{"compound": "amorphous Si40O70 (SiOₓ, x = 1.75)", "system": "reaction Si-O + HBr → Si-Br + H-O of one molecule with one Si-O bond, one site chosen for a low TS energy: bond length 1.63 Å, Si under attack bound to 3 O and 1 Si, departing O bound to 2 Si, ∠Si–O–Si = 129°", "method": "r²SCAN+rVV10", "remark": "the glass is a bond-switching model", "computed gamma-point energy gap of the simulation cell before exposure to the molecule [eV]": 4.81, "computed supercell band gap at Γ with the unreacted molecule nearby [eV]": 4.80, "computed cell bandgap at the Γ point after the reaction [eV]": 4.87}